First-principles data

According to r2SCAN, Mo incorporated on the Si sublattice in hafnon (HfSiO4) has a distance between Mo and its nearest neighbor O in the +2 charge state of 1.75 Å, an off-center distance of the Mo dopant, charge state +2 of 0.00 Å, a distance between Mo and its nearest neighbor O in the +1 charge state of 1.80 Å, an off-center distance of the Mo dopant, charge state +1 of 0.00 Å, a distance between Mo and its nearest neighbor O in the 0 charge state of 1.85 Å and an off-center distance of the Mo dopant, charge state 0 of 0.00 Å.

According to HSE06, Mo incorporated on the Ti sublattice in rutile TiO2 in P42/mnm, #136 has a distance between Mo and its nearest neighbor O in the +2 charge state of 1.87 Å, an off-center distance of the Mo dopant, charge state +2 of 0.02 Å, a distance between Mo and its nearest neighbor O in the +1 charge state of 1.88 Å, an off-center distance of the Mo dopant, charge state +1 of 0.02 Å, a distance between Mo and its nearest neighbor O in the 0 charge state of 1.98 Å and an off-center distance of the Mo dopant, charge state 0 of 0.00 Å.